Calculated properties

Within PBEsol, K2ZnCdF6 [P4/mmm] (2 + 2 superlattice) is found to have a mean atomic volume of 15.2 Å^3/atom.
Within HSEsol, Hf$_3$Nb$_3$Sn$_2$ [R32] (SL with (m, n) = (1, 1)) is found to have a mean atomic volume of 19.6 Å^3/atom.
WO$_3$ [P6$_3$] was studied in HSE06 (remark: doubtful: two programs disagree under PBEsol), where its calculated energy gap equals 3.65 eV. Experimentally, WO3 (P21/c) has a band gap of 2.7 eV (indirect).
Within PBEsol, Ba$_2$SnPbO$_6$ [P4/mmm] (SL with (m, n) = (1, 1)) is found to have a θ$_D$ from the mean sound velocity of 430.1 K.